Calculated properties

Within PBE0-D3(BJ)/SMD//B3LYP-D4, H3PO4 attack on a Zr(OH)3-OZr(OH)3 cluster representing ZrO2 with Zr–O bond rupture in aqueous medium (explicit solvation by 3 further H2O, 1 mol dm⁻³ etchant, mechanism in which the metal first coordinates the new ligand) (remark: this method missed its lab check; the metal has fewer neighbors than in many solids, so may react far more easily than its film; the metal may hold too few waters; ωB97M-V's barriers on metals are below measured ones; forms with a further bridge, which can be much lower, were left out) is found to have an activation free energy at 25 °C (largest rise from the reactants or any earlier minimum) of 56.8 kJ mol⁻¹ and a log10 of the Eyring rate constant per bond (s⁻¹) at 25 °C and 1 M etchant of 2.8.
one Ir adatom on free-standing graphene containing a V3 triple vacancy (relaxed adsorbed position, 69 atoms per periodic cell of the sheet) was studied in r2SCAN+rVV10, where its work function on the side with the atom equals 4.96 eV.
molybdenum cluster (4 atoms) on SiO2 (α-cristobalite, (101) surface, 4.9 Si-CH3 per nm²) (lowest-energy isomer identified, without surface reaction) was studied in rev-vdW-DF2 (remark: the same calculation in r2SCAN+rVV10 missed its lab check; a cluster changed between flat and heaped in this method), where its ΔE per atom relative to bulk metal equals 3.59 eV and its average energy per atom needed to remove all atoms of the cluster from the surface to vacuum as free atoms equals 3.17 eV.
the gas-phase reaction Si(CH3)3(OCH3) + SiH3NHSiH3 → Si(CH3)3(N(SiH3)2) + CH3OH (second reactant: a molecular model of an imide bridge; surface modeled: silicon nitride) was studied in PBE0-D3(BJ)//ωB97X-D3(BJ) (remark: not checked against measurements), where its H(products) − H(reactants) at 298 K equals 26.1 kJ mol⁻¹.
An ordered monolayer of the sulfonic acid C4H10O3S (R-SO3H → RSO3* + ½ H2, R = butyl) on clean W(110) (packing density 4.04 molecules/nm², 2 per supercell) was studied in r2SCAN+rVV10 on rev-vdW-DF2 geometries (remark: this kind of calculation missed its lab check; such changes were mostly too negative), where its coating-induced work function change equals -3.47 eV.
Within r2SCAN-D4//ωB97X-D3(BJ), the gas-phase dissociative ionization e⁻ + SiH3OO → SiH3O + O⁺ + 2 e⁻ (parent molecule: silylperoxyl radical) (remark: not checked against measurements) is found to have an Eth (thermochemical, 0 K) of 16.39 eV.
the elementary step hfac* → CF3C(O)CC(CF3)O* + H* over Cu(111) (hfac: hexafluoroacetylacetonate) was studied in RPBE//rev-vdW-DF2 (remark: not checked against measurements), where its ΔrE for separately adsorbed species equals 0.62 eV.
the reaction SiHCl3* → SiHCl2* + Cl* on Si-terminated Mo3Si(110) was studied in rev-vdW-DF2 (remark: not checked against measurements), where its ΔrE for separately adsorbed species equals -1.01 eV.
the aqueous conversion of [Ce(C2H4NO2)(H2O)7]²⁺ (tricapped trigonal prismatic, doublet, ligand bound by 2 carboxyl O) to [Ce(C2H4NO2)(H2O)6]²⁺ (dodecahedral, doublet, ligand bound by 1 amine N and 1 carboxyl O) (balanced by liquid water; ligand, in any protonation state: glycinate) was studied in LC-ωPBE-D3(BJ)/SMD//B3LYP-D4 with no outer waters (remark: not checked against measurements), where its ΔG⦵ at 25 °C equals -13.9 kJ mol⁻¹.
Within DD-RSH-CAM, a Ta substitutional on In in w-indium nitride (remark: a further charge may be stable; this method missed its lab check) is found to have a q_max (stable charge states) of 2 e and a lower end of the stable charge-state range of 0.00 e.
Within r2SCAN+rVV10, an extra O atom on the Se side of free-standing Janus monolayer MoSSe in the 2H phase (remark: the carrier is lower when delocalised; such values missed their lab check) is found to have a (0/1-) charge transition level above the VBM of 2.19 eV, a (0/1-) charge transition level below the CBM of -0.52 eV and a defect level ε(0/-1) with respect to the vacuum level of -3.69 eV.
the Σ3 (112) symmetric tilt grain boundary about the [1-10] axis in CsCl-type NiAl, with Co substituting for Al (boundary loaded with 1.24 solute atoms per nm²) was studied in r²SCAN, where its minimum Co-Ni distance equals 2.44 angstrom, its minimum Co-Al distance equals 2.44 angstrom, its segregation-induced normal expansion of the grain boundary, relative to the undecorated boundary equals -0.01 angstrom and its m_Co, magnetic moment of the Co solute equals 1.87 μ_B.
The reaction Hf(MeCp)2Me(OMe) → C14H19HfO* + H* (by C-H scission; Hf(MeCp)2Me(OMe) = methoxo(methyl)bis(methylcyclopentadienyl)hafnium) at a full inhibitor layer of ethanol (bound by EtOH → C2H5O* + ½ H2; 5.7 per nm²), less one molecule per cell, on clean Ru(0001) (lateral cell area 1.57 nm², under 10 Pa of gas) was studied in transition-state theory on rev-vdW-DF2//r2SCAN+rVV10 (remark: not checked against measurements; an unconfirmed saddle; assumes that the H is carried off; the inhibitors move aside, over an unknown barrier; with estimated vibrations), where its log10 of net reaction events per site per second at 150 °C, disregarding competing reactions equals -7.2, its log10 of net reaction events per site per second at 250 °C, disregarding competing reactions equals -6.7 and its log10 of net reaction events per site per second at 350 °C, disregarding competing reactions equals -6.3.
O interstitial in amorphous In-Ga-Zn-O (In:Ga:Zn = 5:1:6) (at a site where it rests at charge 0 as a peroxide ion, with O bonded to Zn at 2.05 Å, Zn at 2.16 Å, In at 2.22 Å, and O bonded to Zn at 1.94 Å, Zn at 2.24 Å, In at 2.32 Å, Zn at 2.46 Å, Fermi level at the conduction band minimum, against ½O2) was studied in HSE (remark: a learned potential made the glass; not checked against measurements, and a related check on crystals missed; one site in one model), where its E_form, charge state 0 equals 0.97 eV and its E_form, charge state -2 equals -0.39 eV.
the gas-phase dissociative ionization e⁻ + HfClBr → HfBr⁺ + Cl + 2 e⁻ was studied in ωB97M-V//ωB97X-D3(BJ) (remark: not checked against measurements; spin-contaminated), where its Eth (thermochemical, 0 K) equals 12.23 eV.
Within r²SCAN, an O vacancy occupied by two H in amorphous In-Zn oxide with In:Zn = 2:1 (remark: a learned potential made the glass; not checked against measurements) is found to have a standard deviation over sites of the reaction energy per H for filling the vacancy from H2 gas, charge state 0 empty and 0 filled, Fermi level at the CBM of 0.14 eV and a standard deviation over sites of the reaction energy per H for filling the vacancy from H2 gas, charge state +2 empty and 0 filled, Fermi level at the CBM of 0.54 eV.
Within ωB97M-V without VV10//ωB97X-D3(BJ), gaseous Rh(C2H4)(CO) (name: carbonyl(ethylene)rhodium) is found to have a magnitude of the dipole moment of 1.49 D.
Within r2SCAN+rVV10, GaN in the flat-layer P6_3/mmc-type hexagonal structure (planarity imposed), with Ca on 4.17% and Zr on 4.17% of cation sites (stress-free, Ga44Ca2Zr2N48 SQS supercell, one configuration) is found to have an effective number of nearest neighbors of Ga of 3.6, an average bond length lav of Ga of 1.952 angstrom, an effective number of nearest neighbors of Ca of 4.6, an average bond length lav of Ca of 2.249 angstrom, an effective number of nearest neighbors of Zr of 4.5 and an average bond length lav of Zr of 2.102 angstrom.
Within transition-state theory on HSE06-D3(BJ)//r2SCAN+rVV10, the reaction aniline → NHPh* + H* (by N-H scission) on amorphous HfO2 with 6.7 F per nm² (1.19 nm² cell, gas at 10 Pa) (remark: r2SCAN+rVV10 missed its lab check on sticking probabilities; includes a rearrangement of the surface; one patch of a glass that a learned potential made; the slab has a lower form; with estimated vibrations) is found to have an Arrhenius activation energy for reaction from the adsorbed state (250 °C) of 1.26 eV, a log10 of the first-order rate constant for reaction of the adsorbed species, in s⁻¹, at 250 °C of 0.4 and a log10 of the gross forward rate per site in s⁻¹ at 250 °C, not corrected for the reverse reaction of 0.4.
polar orthorhombic (Pca21) ZrO2 with Y on 6.25% of the cation sites, Ga on 6.25% of the cation sites and compensating vacancies on 3.12% of the O sites (stress-free, one quasi-random Zr28Y2Ga2O62 cell, uniform polarization reversal with oxygen crossing the cation planes, through Pbcm) was studied in r2SCAN+rVV10, where its average volume per cation in the transition-state structure equals 33.09 Å^3 and its theoretical energy band gap (at the transition state) equals 3.7 eV.
A Be substitutional on Al in α-aluminum oxide was studied in DD-RSH-CAM (remark: this method missed its lab check on levels), where its FWHM at room temperature of the luminescence from electron capture by a centre of charge 0 equals 0.89 eV.
Nb on Au's site at the intrinsic stacking fault on (111) in Au (Fm-3m) was studied in PBEsol on r2SCAN geometries (remark: not checked against measurements), where its segregation energy at the site closest to the fault plane (negative = bound) equals 0.085 eV and its minimum segregation energy among sites near the fault, negative if attractive equals 0.005 eV.
Within ωB97M-V//ωB97X-D3(BJ), the gas-phase dissociation Te(SMe)2⁺ → Te(SMe) + SMe⁺ (remark: not checked against measurements) is found to have a dissociation energy D_0 of 3.38 eV.
A surface Si atom (bonded to 4 Ni and Si, and to Cl of the adsorbate; 0.1 Å above the adsorbate-free surface's top heavy atom) beside reacted GaCl3 (split into Cl2Ga (on Ni and Si) and Cl (on Si)) on bare (010) surface of NiSi (space group Pnma, b < a and b < c) (adsorbate coverage of 0.89 per nm²) was studied in PBEsol ΔSCF on r2SCAN+rVV10 geometries (remark: its lab check passed, but had no case like this; the thin slab distorts; the surface is metastable, as it has a lower form; other products may be lower), where its Si 2p3/2 binding energy (referenced to the Fermi level, calibrated to one measured line) equals 99.94 eV and its EB(Si 2p3/2) − EB(substrate Si 2p3/2) equals 0.17 eV.